DFT results

formula; case; method; energy of the activated complex relative to the reactant in the gas phase [eV]
reaction Rh(C2H4)2(Cp)* → Rh(C2H4)(Cp)* + C2H4* on Rh(111) precovered with 5.7 NH per nm²; supercell area of 1.57 nm²; RPBE//rev-vdW-DF2; 1.71